crystal, symmetry, case, lab value, method, remark, result
L12 ScIn3, -, constrained to the YIn3 lattice, -, WC, -, density of states N(E) averaged over approximately E_F ± 0.2 eV 0.519 states/eV per atom
NbTiCSi, P4/mmm, -, -, PBEsol, -, density of states N(E) averaged over approximately E_F ± 0.2 eV 0.447 states/eV per atom; Fermi velocity averaged over the Fermi surface 4.803 10⁵ m/s
Co2NI, P-4m2, -, -, PBEsol, -, density of states N(E) averaged over approximately E_F ± 0.2 eV 1.123 states/eV per atom; Fermi velocity averaged over the Fermi surface 1.947 10⁵ m/s; VRH shear modulus G 12.34 GPa; aggregate Young's modulus Y (VRH) 35.64 GPa; single-crystal elastic constant C11 149.2 GPa; single-crystal elastic constant C12 99.12 GPa
CoAg2Cu, R3m, -3% [0001] uniaxial strain, -, TPSS, -, density of states N(E) averaged over approximately E_F ± 0.2 eV 0.622 states/eV per atom; Fermi velocity averaged over the Fermi surface 4.552 10⁵ m/s; near-E_F spin polarization -52.60 %; highest spin magnetic moment among all atomic sites 1.785 μB
tetragonal strontium disilicide, -, +1.5% isotropic strain within the (110) plane, -, RPBE, -, density of states N(E) averaged over approximately E_F ± 0.2 eV 0.337 states/eV per atom; energy relative to the unstrained structure 4.004 meV atom⁻¹; half-trace of the in-plane stress tensor (compression negative) 1.694 GPa
L12 PdAu3, -, "+3% [001] uniaxial strain, lateral dimensions fixed", -, TPSS, doubtful, density of states N(E) averaged over approximately E_F ± 0.2 eV 0.318 states/eV per atom
ordered Fe3Ge0.5Si0.5, P4/mmm, +1% isotropic strain within the (001) plane, -, PBEsol, -, density of states N(E) averaged over approximately E_F ± 0.2 eV 0.812 states/eV per atom; near-E_F spin polarization -61.09 %; highest spin magnetic moment among all atomic sites 2.175 μB; energy relative to the unstrained structure 0.782 meV atom⁻¹; half-trace of the in-plane stress tensor (compression negative) 1.040 GPa
gray tin (elemental tin), -, -, -, PBE+D3(BJ)+SOC, -, density of states N(E) averaged over approximately E_F ± 0.2 eV 0.065 states/eV per atom
RuCu, P-6m2, -, -, LDA, -, density of states N(E) averaged over approximately E_F ± 0.2 eV 1.225 states/eV per atom; Fermi velocity averaged over the Fermi surface 3.725 10⁵ m/s; Drude plasma energy ħω_p averaged over directions 7.345 eV; intraband plasma frequency ω_p (E ∥ ab) 7.985 eV; Drude plasma energy ħω_p along the c axis 5.859 eV; mean ρ_0 × λ over crystal directions 4.598 10⁻¹⁶ Ω m²
In3Sb, Pmm2, -2.4% biaxial strain in the (100) plane, -, r²SCAN, doubtful, density of states N(E) averaged over approximately E_F ± 0.2 eV 0.416 states/eV per atom; Fermi velocity averaged over the Fermi surface 7.941 10⁵ m/s; energy relative to the unstrained structure 7.193 meV atom⁻¹
ordered Ta0.5Nb0.5C, R-3m, -1.5% isotropic strain within the (0001) plane, -, r2SCAN+D3(BJ), -, density of states N(E) averaged over approximately E_F ± 0.2 eV 0.318 states/eV per atom; Fermi velocity averaged over the Fermi surface 7.930 10⁵ m/s; energy relative to the unstrained structure 10.25 meV atom⁻¹; half-trace of the in-plane stress tensor (compression negative) -10.25 GPa
Mo4CoNi, R-3m, at a pressure of 6 GPa, -, PBE, -, density of states N(E) averaged over approximately E_F ± 0.2 eV 1.250 states/eV per atom; highest spin magnetic moment among all atomic sites 0.000 μB
La2WS6, R-3, at a pressure of 1.5 GPa, -, PW91, doubtful, density of states N(E) averaged over approximately E_F ± 0.2 eV 0.162 states/eV per atom
InBAsSb, Pmm2, -1% isotropic strain within the (001) plane, -, PBE+D3, -, density of states N(E) averaged over approximately E_F ± 0.2 eV 0.447 states/eV per atom; Fermi velocity averaged over the Fermi surface 6.465 10⁵ m/s
molybdenum monocarbide, P63/mmc, constrained to the MoN lattice, -, PBEsol, -, density of states N(E) averaged over approximately E_F ± 0.2 eV 0.343 states/eV per atom; Fermi velocity averaged over the Fermi surface 4.408 10⁵ m/s
tetragonal lanthanum carbide, I4/mmm, -, -, PBE, -, density of states N(E) averaged over approximately E_F ± 0.2 eV 0.347 states/eV per atom; Fermi velocity averaged over the Fermi surface 7.050 10⁵ m/s; VRH shear modulus G 34.24 GPa; aggregate Young's modulus Y (VRH) 91.34 GPa; single-crystal elastic constant C11 129.4 GPa; single-crystal elastic constant C12 77.88 GPa
ordered Sn0.5Ge0.5, R-3m, +1.5% [11-20] uniaxial strain, -, PBE+SOC, -, density of states N(E) averaged over approximately E_F ± 0.2 eV 0.046 states/eV per atom
Ta4Ge3, R3m, -, -, r²SCAN, -, density of states N(E) averaged over approximately E_F ± 0.2 eV 0.738 states/eV per atom
WReS2Se2, P-6m2, -1.6% isotropic strain within the (11-20) plane, -, LDA, -, density of states N(E) averaged over approximately E_F ± 0.2 eV 0.368 states/eV per atom
ordered Ge0.75Sn0.25, P3m1, -, -, LDA+SOC, -, density of states N(E) averaged over approximately E_F ± 0.2 eV 0.103 states/eV per atom
GeBiGaTe4, R3m, -1% isotropic strain within the (0001) plane, -, rev-vdW-DF2, -, density of states N(E) averaged over approximately E_F ± 0.2 eV 0.305 states/eV per atom; energy relative to the unstrained structure 1.252 meV atom⁻¹; half-trace of the in-plane stress tensor (compression negative) -0.621 GPa
Ba3Al2Sn2, Immm, +1.6% biaxial strain in the (001) plane, -, AM05, -, density of states N(E) averaged over approximately E_F ± 0.2 eV 0.376 states/eV per atom
Cr2Te3, R-3, "+1% biaxial strain in the (11-20) plane, other dimensions held", "unstrained Cr2Te3 (P-31c): ordered moment 2.1 μB (for Cr, neutron diffraction)", PBEsol, -, density of states N(E) averaged over approximately E_F ± 0.2 eV 0.315 states/eV per atom; near-E_F spin polarization 79.96 %; highest spin magnetic moment among all atomic sites 3.025 μB; energy relative to the unstrained structure 1.629 meV atom⁻¹; half-trace of the in-plane stress tensor (compression negative) 1.097 GPa
BaY2MnO5, Immm, +1.6% [100] uniaxial strain, -, PBE, -, density of states N(E) averaged over approximately E_F ± 0.2 eV 0.210 states/eV per atom; near-E_F spin polarization -41.37 %; highest spin magnetic moment among all atomic sites 3.851 μB